Within DFT-PBEsol, Nb on the Sc site (site 1 of 3) in Sc7P3 (space group P6_3mc) (sublattice concentration 1/28) is found to have a substitution energy of 0.18 eV.
Within r2SCAN+SOC, Zn on the Al site (next to 6 Ni) in Pt2Ni2Cu2Al9 (space group P-3m1) (sublattice concentration 1/27) (remark: doubtful: it includes the strain energy of another functional's geometry) is found to have a substitution energy of 0.82 eV.
Within DFT-PBEsol, Zr on the Pt site in L12 PtCu3 (sublattice concentration 1/8) is found to have a substitution energy of 0.42 eV.
Within DFT-r2SCAN, Cu on the vanadium site (site 1 of 3) in pentavanadium octasulfide (V5S8) (space group C2/m) (sublattice concentration 1/10) (remark: doubtful) is found to have a substitution energy of 2.70 eV.